DFT results

When Ti3VO8 (space group Cmmm) (+1.2% biaxial strain in the (100) plane) is calculated with MACE-MPA-0 (machine-learned potential), the volume per atom is 11 Å3/atom.

We ran PBE+D3(BJ) on Ca₃HgCu₂O₆ (space group P2/m) (remark: doubtful: it includes the strain energy of another functional's geometry) and found that its formation energy is -1.7 eV atom⁻¹.